RPBE ΔSCF on r2SCAN+rVV10 geometries run on Pd(111) (clean surface), O atom (in OH; bonded to H, and to 2 Pd of the surface; donating an H bond to O) of reacted H2O2 (split into 2 × OH (on Pd)), θ = 0.95 nm⁻² (remark: not checked against measurements; other products may be lower) finished: O 1s core-level shift relative to O bonded to H and O in gas-phase H2O2 (adsorbate-free surface's work function added) = -6.14 eV
HSE06 ΔSCF run on amorphous HfO2 film on amorphous In3GaZn2O8, O atom (bonded to 1 O at 1.45 Å and 2 Hf at 2.05 to 2.23 Å; bonded to the added O; 0.9 Å into the amorphous HfO2 from the interface) at interstitial O (charge 0; 1.0 Å into the amorphous HfO2 from the interface) in a stack (remark: atoms' shifts narrowly missed their lab check; one small model of the interface) finished: O 1s core-level shift (CLS) referenced to the same atom in the defect-free cell = 2.48 eV
HSE06 ΔSCF on r2SCAN geometries run on low-density amorphous structure of InGaZnO4 at 5.24 grams per cubic centimetre, O atom (of those within 4 Å) whose 1s level changes most at an O vacancy (charge +2) (remark: not checked against measurements; a learned potential made the glass; without the cell's charged background, about 0.2 eV higher per unit of positive charge; some sites aren't minima in HSE06; most sites include a lasting rearrangement of the glass) finished: O 1s BE shift vs. the defect-free film's O mean (average of 35 sites) = 0.38 eV, XPS binding-energy shift of O 1s from the oxygen average in the defect-free film (lowest value among 35 sites) = -1.07 eV, O 1s core-level binding energy shift relative to the O average in the defect-free film (maximum over 35 sites) = 1.38 eV, O 1s core-level binding energy shift relative to the O average in the defect-free film, averaged over the 3 sites bonded to 2 In and 1 Ga = 0.78 eV
HSE06 ΔSCF on r2SCAN geometries run on amorphous indium-gallium oxide (1:5 In:Ga), O atom (neighbours Ga at 1.88 Å (which has 4 O), Ga at 2.04 Å (4 O), Ga at 2.04 Å (4 O), In at 2.19 Å (6 O); 2.34 Å from the defect) at interstitial H (charge -1; as H on metal; nearest metals Ga at 1.6 Å, Ga at 1.9 Å, Ga at 2.6 Å, Ga at 2.9 Å and Ga at 3.0 Å) (remark: not checked against measurements; a learned potential made the glass; usually not the lowest form at this charge; without the cell's charged background, about 0.2 eV higher per unit of positive charge) finished: O 1s BE shift vs. mean O BE of the defect-free film = 0.24 eV
PBEsol ΔSCF on HSE06 geometries run on SiO2 on the (110) surface of Si0.75Ge0.25 constrained in plane to the silicon lattice, O atom (bonded to 2 Si at 1.62 to 1.64 Å with an angle of 127°; 2.3 Å from the defect's centre; 2.3 Å into the amorphous SiO2 from the interface) at an O vacancy (charge 0; 0.6 Å into the amorphous SiO2 from the interface) in a stack (remark: atoms' shifts narrowly missed their lab check; one small model of the interface) finished: O 1s core-level shift with respect to the mean binding energy in the interior of a-SiO2 without the defect = -0.55 eV, O 1s core-level shift in the initial-state approximation, relative to the average for atoms inside the amorphous SiO2 in the absence of the defect = 0.06 eV, final-state contribution to the O 1s core-level shift relative to the mean line inside defect-free amorphous SiO2 = -0.61 eV
HSE06 ΔSCF on r2SCAN geometries run on amorphous Ga-Zn oxide (Ga:Zn = 1:1), O atom (neighbours Ga at 1.90 Å (which has 4 O), Zn at 1.99 Å (4 O), Zn at 2.15 Å (5 O), Zn at 2.21 Å (4 O); 2.55 Å from the defect) at an O vacancy (charge 0; the missing O was bonded to 2 Ga and 1 Zn; nearest metals Zn at 1.5 Å, Ga at 1.6 Å, Ga at 2.5 Å, Zn at 3.0 Å and Ga at 3.3 Å) (remark: not checked against measurements; a learned potential made the glass) finished: O 1s BE shift vs. mean O BE of the defect-free film = 0.09 eV
r2SCAN ΔSCF on r2SCAN+rVV10 geometries run on surface-fluorinated monoclinic HfO2(001) bearing 7.6 bridging fluorine atoms per square nanometer, O atom (bonded to O and 2 Hf of the surface) of adsorbed atomic O, θ = 0.95 nm⁻² (remark: not checked against measurements; one of several forms of this termination; the surface is metastable, as it has a lower form; less sure, as electrons probably drifted into a level that the hole pulls down) finished: ΔBE(O 1s) vs. gas-phase H2O (reference O bonded to 2 H) = -1.65 eV, O 1s BE shift due to final-state effects, referenced to O with 2 bonded H neighbors in H2O vapor = -3.90 eV
r2SCAN ΔSCF run on amorphous indium-gallium oxide (1:2 In:Ga), O atom (neighbours Ga at 1.85 Å (which has 4 O), In at 2.08 Å (5 O), In at 2.19 Å (6 O); 2.56 Å from the defect) at interstitial H (charge -1; as H on metal; nearest metals Ga at 1.5 Å, Ga at 2.8 Å, Ga at 3.0 Å, Ga at 3.3 Å and In at 3.4 Å) (remark: not checked against measurements; a learned potential made the glass; usually not the lowest form at this charge; without the cell's charged background, about 0.2 eV higher per unit of positive charge) finished: O 1s BE shift vs. mean O BE of the defect-free film = -0.55 eV
PBEsol ΔSCF on r2SCAN+rVV10 geometries run on Si(100)-(2×1), with one NH2 and one H on each dimer, and every NH2 on the same side of the row, O atom (bonded to C and Al; accepting an H bond from N) of intact adsorbed AlMe2(OiPr), coverage 0.85 per nm² (remark: not checked against measurements) finished: O 1s XPS chemical shift vs. the O atom bonded to C and Al in gas-phase dimethylaluminium isopropoxide (DMAI) = -2.15 eV
HSE06 ΔSCF on r2SCAN geometries run on amorphous In-Ga-Zn-O (In:Ga:Zn = 10:1:1), O atom (neighbours In at 2.07 Å (which has 5 O), In at 2.18 Å (6 O), In at 2.18 Å (6 O); 1.93 Å from the defect) at an O vacancy (charge +2; the missing O was bonded to 4 In; nearest metals In at 2.1 Å, In at 2.2 Å, In at 2.5 Å, In at 2.7 Å and In at 3.0 Å) (remark: not checked against measurements; a learned potential made the glass; includes a lasting rearrangement of the glass; without the cell's charged background, about 0.2 eV higher per unit of positive charge) finished: O 1s BE shift vs. mean O BE of the defect-free film = -0.55 eV
LAK ΔSCF on r2SCAN geometries run on amorphous In-Ga-Zn-O (In:Ga:Zn = 3:2:1), O atom (neighbours Zn at 1.86 Å (which has 4 O), In at 2.07 Å (5 O), In at 2.09 Å (5 O); 1.98 Å from the defect) at an O vacancy (charge +2; the missing O was bonded to 2 In, 1 Ga and 1 Zn; nearest metals In at 2.5 Å, Zn at 2.5 Å, In at 2.6 Å, Ga at 3.1 Å and Ga at 3.1 Å) (remark: not checked against measurements; a learned potential made the glass; without the cell's charged background, about 0.2 eV higher per unit of positive charge) finished: O 1s BE shift vs. mean O BE of the defect-free film = -0.27 eV
r2SCAN ΔSCF on r2SCAN+rVV10 geometries run on hydroxylated wurtzite ZnO(0001), with 5.6 bridging OH per nm², O atom (in C5H14NOSn; bonded to H and Sn, and to Zn of the surface; donating an H bond to O) of the adsorbed product of the step O-Sn(iPr)(NMe2)2* + H2O → O-Sn(iPr)(NMe2)(OH)* + HNMe2 (earlier: Sn(iPr)(NMe2)3 binds at O-H and loses NMe2 as HNMe2), coverage 0.92 per nm² (remark: not checked against measurements; the slab has an unscreened polarization field; the product may have lower forms) finished: ΔBE(O 1s) vs. gas-phase H2O (reference O bonded to 2 H) = -5.41 eV, initial-state component of the O 1s binding energy shift with respect to O coordinated by 2 H atoms in gaseous H2O = -1.72 eV, O 1s BE shift due to final-state effects, referenced to O with 2 bonded H neighbors in H2O vapor = -3.69 eV
r2SCAN ΔSCF on HSE06 geometries run on amorphous HfO2 film on amorphous InGaZnO4, O atom (bonded to 3 Ga at 1.87 to 1.92 Å; 3.0 Å from the defect's centre; 4.6 Å into the amorphous InGaZnO4 from the other interface) at an O vacancy (charge +2; 6.5 Å into the amorphous InGaZnO4 from the interface) in a stack (remark: atoms' shifts narrowly missed their lab check; one small model of the interface) finished: O 1s core-level shift with respect to the mean binding energy in the interior of a-InGaZnO4 without the defect = 1.32 eV
HSE06 ΔSCF on r2SCAN geometries run on amorphous In-Ga-Zn-O (In:Ga:Zn = 2:1:3), O atom (neighbours Ga at 1.92 Å (which has 4 O), In at 2.24 Å (5 O), In at 2.24 Å (6 O), In at 2.27 Å (6 O); 1.68 Å from the defect) at an O vacancy with one H 3.7 Å away (charge +1; as H on metal; the missing O was bonded to 3 In and 2 Zn; the metals nearest to the vacant site are Zn at 2.2 Å, In at 2.2 Å, In at 2.3 Å, In at 2.5 Å and Zn at 2.5 Å) (remark: not checked against measurements; a learned potential made the glass; without the cell's charged background, about 0.2 eV higher per unit of positive charge) finished: O 1s BE shift vs. mean O BE of the defect-free film = 0.14 eV
HSE06 ΔSCF on r2SCAN geometries run on amorphous indium-zinc oxide (5:1 In:Zn), O atom (neighbours Zn at 1.98 Å (which has 4 O), In at 2.22 Å (5 O), In at 2.27 Å (6 O), In at 2.29 Å (5 O); 2.83 Å from the defect) at interstitial H (charge -1; as H on metal; nearest metals In at 1.7 Å, In at 2.5 Å, In at 3.1 Å, In at 3.3 Å and In at 3.4 Å) (remark: not checked against measurements; a learned potential made the glass; usually not the lowest form at this charge; includes a lasting rearrangement of the glass; without the cell's charged background, about 0.2 eV higher per unit of positive charge) finished: O 1s BE shift vs. mean O BE of the defect-free film = -0.01 eV
PBEsol ΔSCF on HSE06 geometries run on SiO2 on Si(001), O atom (bonded to 2 Si at 1.59 to 1.63 Å with an angle of 143°; 3.9 Å from the defect's centre; 0.2 Å into the Si from the interface) at C on Si's site with added H (charge -1; 3.8 Å into the Si from the interface) in a stack (remark: atoms' shifts narrowly missed their lab check; one small model of the interface) finished: O 1s core-level shift (CLS) referenced to the same atom in the defect-free cell = -0.57 eV, initial-state contribution to the O 1s core-level shift relative to the same atom without the defect = -0.61 eV, O 1s ΔBE, final-state part (with defect minus without, same atom) = 0.04 eV
r2SCAN ΔSCF on r2SCAN+rVV10 geometries run on clean c-TaN(100) with a distorted structure, O atom (bonded to H and C, and to Ta of the surface) of intact adsorbed CF3COOH, θ = 0.65 nm⁻² (remark: not checked against measurements; the thin slab distorts; the surface is metastable, as it has a lower form; the slab is probably too thin, so it may be 0.4 eV off) finished: O 1s BE shift (adsorbate-free surface WF added, ref. O bound to H and C in CF3COOH gas) = -4.74 eV, initial-state part of the O 1s shift (relative to O bonded to H and C in gaseous CF3COOH, after adding the adsorbate-free surface's work function) = -1.57 eV, final-state (screening) part of the O 1s shift (relative to O bonded to H and C in gaseous CF3COOH, after adding the adsorbate-free surface's work function) = -3.17 eV
HSE06 ΔSCF on r2SCAN geometries run on monoclinic zirconia, nearest-neighbor Hf_Zr–La_Zr pair, charge -1, atom: O with 2 Zr at 1.98 to 2.09 Å and 1 La at 2.26 Å, 2.3 Å from the defect (remark: such values missed their lab check) finished: O 1s binding energy shift with respect to the corresponding site in the pristine bulk = -0.51 eV, O 1s core-level binding energy shift relative to the average over O sites in the perfect crystal = -0.76 eV
PBEsol ΔSCF on HSE06 geometries run on Si4O5N2 on (001)-oriented Si, O atom (bonded to 2 Si at 1.60 to 1.61 Å with an angle of 142°; 3.5 Å from the defect's centre; 4.2 Å into the amorphous Si4O5N2 from the other interface) at an N dangling bond (backed by two Si) with O in place of the N (charge 0; 3.6 Å into the amorphous Si4O5N2 from the interface) in a stack (remark: atoms' shifts narrowly missed their lab check; one small model of the interface) finished: O 1s core-level shift with respect to the mean binding energy in the interior of a-Si4O5N2 without the defect = -0.18 eV, O 1s core-level shift in the initial-state approximation, relative to the average for atoms inside the amorphous Si4O5N2 in the absence of the defect = -0.25 eV, final-state contribution to the O 1s core-level shift relative to the mean line inside defect-free amorphous Si4O5N2 = 0.07 eV
r2SCAN ΔSCF run on amorphous In-Ga-Zn-O (In:Ga:Zn = 1:3:6), O atom (neighbours Ga at 1.80 Å (which has 4 O), Zn at 1.91 Å (4 O), Zn at 1.92 Å (5 O); 3.78 Å from the defect) at an O vacancy (charge 0; the missing O was bonded to 2 Ga and 1 Zn; nearest metals Ga at 1.0 Å, Ga at 2.0 Å, Zn at 2.4 Å, Zn at 3.1 Å and Zn at 3.6 Å) (remark: not checked against measurements; a learned potential made the glass) finished: O 1s BE shift vs. mean O BE of the defect-free film = -0.06 eV
r2SCAN ΔSCF run on sapphire (alumina), nearest-neighbor La_Al–Cu_i pair, charge +1, atom: O with 3 Al at 1.81 to 1.86 Å and 1 La at 2.54 Å, 2.5 Å from the defect (remark: such values missed their lab check) finished: O 1s binding energy shift with respect to the pristine bulk = 0.12 eV, initial-state term of ΔEB(O 1s) (defective minus perfect crystal) = 0.20 eV, screening contribution to the O 1s binding-energy shift with respect to the pristine crystal = -0.08 eV
r2SCAN ΔSCF on HSE06 geometries run on amorphous SiO2 film on amorphous InGaZnO4, O atom (bonded to 1 Ga at 1.94 Å and 3 Zn at 1.98 to 2.09 Å; 2.9 Å from the defect's centre; 2.2 Å into the amorphous InGaZnO4 from the interface) at interstitial O (charge -2; 1.8 Å into the amorphous InGaZnO4 from the interface) in a stack (remark: atoms' shifts narrowly missed their lab check; one small model of the interface; includes a wider rearrangement of the stack) finished: O 1s core-level shift (CLS) referenced to the same atom in the defect-free cell = -0.48 eV
RPBE ΔSCF on r2SCAN+rVV10 geometries run on W(110) (clean surface), O atom (in C3NiO3; bonded to C, and to W of the surface; one of 2 alike) of the adsorbed product of the step Ni(CO)4 → Ni(CO)3* + CO*, θ = 0.88 nm⁻² (remark: not checked against measurements; the product may have lower forms) finished: O 1s BE shift (after adding the work function of the surface without adsorbates, reference: O attached to C in Ni(CO)4 vapor) = -4.64 eV
PBEsol ΔSCF on HSE06 geometries run on amorphous Hf0.5Zr0.5O2 on amorphous SiO2, O atom (bonded to 1 Zr at 1.90 Å and 1 Hf at 1.96 Å with an angle of 155°; 3.6 Å from the defect's centre; 1.3 Å into the amorphous Hf0.5Zr0.5O2 from the interface) at an O vacancy (charge 0; 2.7 Å into the amorphous Hf0.5Zr0.5O2 from the interface) in a stack (remark: atoms' shifts narrowly missed their lab check; one small model of the interface) finished: O 1s core-level shift with respect to the mean binding energy in the interior of a-Hf0.5Zr0.5O2 without the defect = -0.25 eV, O 1s core-level shift in the initial-state approximation, relative to the average for atoms inside the amorphous Hf0.5Zr0.5O2 in the absence of the defect = -0.38 eV, final-state contribution to the O 1s core-level shift relative to the mean line inside defect-free amorphous Hf0.5Zr0.5O2 = 0.13 eV
r2SCAN ΔSCF on HSE06 geometries run on Al2O3 on Ga-terminated GaSb(001), O atom (bonded to 3 Al at 1.72 to 1.87 Å; 1.8 Å into the amorphous Al2O3 from the interface) in a stack (remark: atoms' shifts narrowly missed their lab check; one small model of the interface) finished: ΔBE(O 1s) vs. the amorphous Al2O3 interior mean = -0.37 eV
r2SCAN ΔSCF run on amorphous gallium-zinc oxide (2:1 Ga:Zn), O atom (neighbours Zn at 1.90 Å (which has 4 O), Zn at 1.92 Å (4 O), Zn at 2.02 Å (5 O), Zn at 2.16 Å (5 O); 3.2 Å from the defect) at interstitial H (charge -1; as H on metal; nearest metals Zn at 1.7 Å, Ga at 1.7 Å, Ga at 3.2 Å, Ga at 3.3 Å and Ga at 3.4 Å) (remark: not checked against measurements; a learned potential made the glass; usually not the lowest form at this charge; includes a lasting rearrangement of the glass; without the cell's charged background, about 0.2 eV higher per unit of positive charge) finished: O 1s BE shift vs. mean O BE of the defect-free film = -0.57 eV
PBEsol ΔSCF on r2SCAN geometries run on orthorhombic Hf0.5Zr0.5O2 between W(001) electrodes, O atom (bonded to 2 W at 2.05 to 2.18 Å and 2 Hf at 2.14 to 2.21 Å; 3.9 Å from the defect's centre; 1.6 Å into the orthorhombic Hf0.5Zr0.5O2 from the electrode's outer plane that the polarization points towards) at F on O's site (2.1 Å into the orthorhombic Hf0.5Zr0.5O2 from the electrode's outer plane that the polarization points towards) in a stack (remark: atoms' shifts narrowly missed their lab check; one small model of the interface; the shift's zero is unsure by a few tenths of an eV) finished: O 1s core-level binding-energy shift relative to the mean line 3 to 5.5 Å from the metal in the defect-free orthorhombic Hf0.5Zr0.5O2 = 0.20 eV, initial-state part of the O 1s shift (relative to the mean line 3 to 5.5 Å from the metal in the orthorhombic Hf0.5Zr0.5O2 without the defect) = 0.75 eV, final-state (screening) part of the O 1s shift (relative to the mean line 3 to 5.5 Å from the metal in the orthorhombic Hf0.5Zr0.5O2 without the defect) = -0.55 eV
LAK ΔSCF on r2SCAN geometries run on amorphous Ga-Zn oxide (Ga:Zn = 5:1), O atom (neighbours Ga at 1.86 Å (which has 4 O), Ga at 1.90 Å (5 O), Ga at 2.13 Å (5 O), Zn at 2.15 Å (3 O); 3.45 Å from the defect) at an O vacancy (charge 0; the missing O was bonded to 2 Ga and 1 Zn; nearest metals Zn at 1.6 Å, Ga at 1.7 Å, Ga at 1.7 Å, Ga at 3.2 Å and Ga at 3.7 Å) (remark: not checked against measurements; a learned potential made the glass) finished: O 1s BE shift vs. mean O BE of the defect-free film = -0.29 eV
PBEsol ΔSCF on r2SCAN geometries run on hafnon (hafnium silicate), nearest-neighbor N_O–Ti_Hf pair, charge +1, atom: O with 1 N at 1.51 Å, 1 Si at 1.73 Å and 1 Ti at 2.05 Å, 1.5 Å from the defect (remark: such values missed their lab check) finished: O 1s binding energy shift with respect to the pristine bulk = 2.51 eV
LAK ΔSCF on r2SCAN geometries run on amorphous In-Ga-Zn-O (In:Ga:Zn = 5:1:6), O atom (neighbours Zn at 2.00 Å (which has 4 O), Zn at 2.03 Å (4 O), In at 2.18 Å (6 O), In at 2.40 Å (6 O)), quenched structure 6, no defects (remark: not checked against measurements; a learned potential made the glass) finished: O 1s BE shift vs. mean O BE of the defect-free film = -0.19 eV
PBEsol ΔSCF on r2SCAN+rVV10 geometries run on hydroxyl-terminated hexagonal La2O3(0001) with a surface OH density of 10.0 nm⁻², O atom (in C4H13N2OTi; bonded to H and Ti; accepting an H bond from O) of the adsorbed product of the step O-Ti(NMe2)3* + H2O → O-Ti(NMe2)2(OH)* + HNMe2 (earlier: Ti(NMe2)4 binds at O-H and loses NMe2 as HNMe2), θ = 0.83 nm⁻² (remark: its lab check passed, but had no case like this; one of several forms of this termination; the surface is metastable, as it has a lower form; the substrate's O line converged slowly; the product may have lower forms; a little less sure, as it converged slowly) finished: binding energy offset of the oxygen 1s photoemission peak from the substrate's own peak = 2.57 eV
r2SCAN ΔSCF run on amorphous indium-zinc oxide (1:5 In:Zn), O atom (neighbours Zn at 1.89 Å (which has 3 O), Zn at 1.94 Å (4 O), Zn at 1.98 Å (4 O), Zn at 2.00 Å (4 O); 3.04 Å from the defect) at an O vacancy (charge +2; the missing O was bonded to 1 In and 3 Zn; nearest metals Zn at 2.4 Å, Zn at 2.5 Å, Zn at 2.7 Å, Zn at 3.1 Å and In at 3.1 Å) (remark: not checked against measurements; a learned potential made the glass; includes a lasting rearrangement of the glass; without the cell's charged background, about 0.2 eV higher per unit of positive charge) finished: O 1s BE shift vs. mean O BE of the defect-free film = 0.48 eV